DFT (r2SCAN) run on VFe2Ni (P4/mmm), neutral H interstitial, 32-atom cell, from the pure elements (remark: doubtful) finished: formation energy = 0.05 eV
vdW-DF3-opt1 run on tetragonal SnZn2Se4 (I-42m, #121), neutral vacancy on the Sn sublattice, supercell size: 35 atoms, reference: pure elements (remark: doubtful: it includes the strain energy of another functional's geometry) finished: formation energy = 2.67 eV
hybrid DFT (HSE06) run on monoclinic W3Zr3N4 (C2, #5), neutral vacancy on the N sublattice (site 1 of 2), supercell size: 30 atoms, reference: pure elements (remark: doubtful: it includes the strain energy of another functional's geometry) finished: formation energy = 2.20 eV
MACE-MPA-0 (machine-learned potential) run on InGaAl2N4 (I-4), neutral In-on-Ga antisite, 32-atom cell, from the pure elements finished: formation energy = 1.32 eV
rVV10 run on monoclinic ordered HfS1.5Se0.5 (Pm, #6), neutral native Hf interstitial, supercell size: 24 atoms, reference: pure elements finished: formation energy = -0.64 eV
hybrid DFT (HSE06) run on In6AlAs5Sb2 (P1), neutral In-on-Sb antisite (next to 1 Al and 3 In), 28-atom cell, from the pure elements (remark: doubtful: it includes the strain energy of another functional's geometry) finished: formation energy = 2.04 eV
DFT-PBEsol run on tetragonal NiMgSi3 (I4mm, #107), neutral Si-on-Mg antisite defect, supercell size: 25 atoms, reference: pure elements finished: formation energy = 1.35 eV
rVV10 run on hexagonal VS (P-6m2, #187), neutral interstitial H, sulfur-rich, 36 atoms/cell (remark: doubtful: it includes the strain energy of another functional's geometry) finished: formation energy = 0.65 eV
PET-OMat-S (machine-learned potential) run on tetragonal InAg5Ca (I-4m2, #119), neutral vacancy on the In sublattice, supercell size: 28 atoms, reference: pure elements finished: formation energy = 1.43 eV
vdW-DF-cx run on tetragonal VTi2CN2 (I4mm, #107), neutral vacancy on the C sublattice, supercell size: 30 atoms, reference: pure elements (remark: doubtful: it includes the strain energy of another functional's geometry) finished: formation energy = 1.20 eV
r2SCAN+SOC run on La8SbP3Te4 (R-3m), neutral Te vacancy (site 2 of 2), 32-atom cell, from the pure elements (remark: doubtful: it includes the strain energy of another functional's geometry) finished: formation energy = 4.52 eV
SevenNet-0 (machine-learned potential) run on tetragonal Cu6AgIr (P4/mmm, #123), neutral vacancy on the Cu sublattice (next to 4 Ag and 8 Cu), supercell size: 32 atoms, reference: pure elements finished: formation energy = 0.43 eV